## ionizing electron–GeCl3(NiPr2) collision in the gas phase that yields the GeCl3 cation, a neutral NiPr2 fragment and 2 free electrons
ωB97M-V//ωB97X-D3(BJ) results
remark: not checked against measurements
thermochemical threshold energy at 0 K: 11.52 eV

## the gas-phase dissociative ionization e⁻ + MnH(CO)2 → MnH(CO) + CO⁺ + 2 e⁻
CCSD(T)//ωB97X-D3(BJ) results
remark: not checked against measurements; a ground state's spin is unsure; spin-contaminated
thermochemical threshold energy at 0 K: 14.65 eV

## loss of Cl⁻ from GeCl3(NSi2H6) on gas-phase electron attachment to leave neutral GeCl2(NSi2H6)
PBE0-D3(BJ)//ωB97X-D3(BJ) results
remark: not checked against measurements
thermochemical threshold energy at 0 K: 0.32 eV

## gas-phase ion-pair formation e⁻ + RhCp(CO)(PH3) → RhCp(CO)⁻ + PH3⁺ + e⁻
PBE0-D3(BJ)//ωB97X-D3(BJ) results
remark: not checked against measurements
thermochemical threshold energy at 0 K: 10.29 eV

## the gas-phase dissociative ionization e⁻ + SiH3I → SiH2I + H⁺ + 2 e⁻
PBE0-D3(BJ)//ωB97X-D3(BJ) results
remark: not checked against measurements
thermochemical threshold energy at 0 K: 17.24 eV

## formation of the CFClBr⁺/I⁻ ion pair in electron collisions with free CFClBrI molecules
B2GP-PLYP-D3(BJ)//ωB97X-D3(BJ) results
remark: not checked against measurements
thermochemical threshold energy at 0 K: 6.98 eV

## the gas-phase dissociative ionization e⁻ + Ru(C2H4)(CO) → Ru(CO) + C2H4⁺ + 2 e⁻
r2SCAN-D4//ωB97X-D3(BJ) results
remark: not checked against measurements; a ground state's spin is unsure
thermochemical threshold energy at 0 K: 11.78 eV

## gas-phase ion-pair formation e⁻ + GaCl3(thf) → GaCl2(thf)⁺ + Cl⁻ + e⁻, thf: tetrahydrofuran
PBE0-D3(BJ)//ωB97X-D3(BJ) results
remark: not checked against measurements
thermochemical threshold energy at 0 K: 7.23 eV

## gas-phase dissociative electron attachment e⁻ + TaCpCl4 → TaCpCl3 + Cl⁻
ωB97M-V//ωB97X-D3(BJ) results
remark: not checked against measurements
thermochemical threshold energy at 0 K: -0.32 eV

## gas-phase ion-pair formation e⁻ + MoCl5(NMe3) → MoCl4(NMe3)⁺ + Cl⁻ + e⁻
r2SCAN-D4//ωB97X-D3(BJ) results
remark: not checked against measurements
thermochemical threshold energy at 0 K: 6.19 eV

## gas-phase DEA channel SiH2(OH) + e⁻ → SiH2 + OH⁻
ωB97M-V//ωB97X-D3(BJ) results
remark: not checked against measurements
thermochemical threshold energy at 0 K: 2.41 eV

## gas-phase dissociative ionization e⁻ + SiMe3Et → SiMe2Et + CH3⁺ + 2 e⁻
ωB97M-V//ωB97X-D3(BJ) results
remark: not checked against measurements
thermochemical threshold energy at 0 K: 13.76 eV